Simulation summary

## CoCN2 (P63/mmc, No. 194)
r²SCAN shifted to the HSE06 gap results
n(E ⊥ c) at 589 nm: 2.07
refractive index along the c axis at 589 nm: 3.09

## GaC5NH5I3 (P-1, No. 2)
r²SCAN+rVV10 shifted to the HSE06 gap results
real part of the refractive index at 589 nm with the electric field 45° off the b axis: 1.87
real part of the refractive index at 589 nm with the electric field 49° off the a axis: 1.91
refractive index at 589 nm at 38° to the c axis: 2.04

## C13H18O6 (C2, No. 5)
r²SCAN+rVV10 shifted to the HSE06 gap results
refractive index at 589 nm at 38° to the c axis: 1.58
real part of the refractive index at 589 nm with the electric field 44° off the a axis: 1.70
index of refraction along b at a wavelength of 589 nm: 1.71

## Cr2O3 (R-3c, No. 167)
r²SCAN+U shifted to the HSE06 gap results
n(E ⊥ c) at 589 nm: 2.32
refractive index along the c axis at 589 nm: 2.35
lab value: refractive index 2.49 (hexagonal, at 589 nm, in the basal plane), refractive index 2.5 (corundum, at 589 nm, along c)